DFT results

| Compound | Symmetry | System | Theory | Calculated bandgap energy [eV] |
|---|---|---|---|---|
| CdGaAsS | R3m | (11-20) surface, 12.1 Å film | LDA | 1.16 |